First-principles data

When VAgK2Cl6 (No. 12) is calculated with HSE06, the calculated band gap is 2.6 eV.
We ran GW (G0W0@r2SCAN) on orthorhombic Ca2Si (Pnma) and found that its calculated band gap is 0.9 eV. In experiments on Ca2Si (Pnma), the band gap is 0.9 eV (298 K).